With r2SCAN, we obtain for HfVO$_4$ in I$\bar{4}$m2, #119 a net magnetic moment μ of 0.17 μB per atom.
Calculations on InAgO in P$\bar{4}$2m, #111 with PBE yield a formation enthalpy of -0.24 eV/atom.